Computed values

## grain boundary diffusion of P along the Σ7 (321)[-111] symmetric tilt boundary in fcc Ir
r²SCAN results
remark: this method missed its lab check
segregation energy from its most stable site in bulk Ir (negative if bound): -2.00 eV

## rhodium aluminide in Pm-3m, Ir impurity, element-rich limits at μ_i = μ_i(pure element) or where a vacancy formation energy reaches zero, other compounds neglected
RPBE on r²SCAN geometries results
remark: the same calculation in r2SCAN missed its lab check
equilibrium activation energy of diffusion by Rh vacancies, from its most stable site (Rh-rich): 5.36 eV
equilibrium activation energy of diffusion by Rh vacancies, from its most stable site (Al-rich): 3.77 eV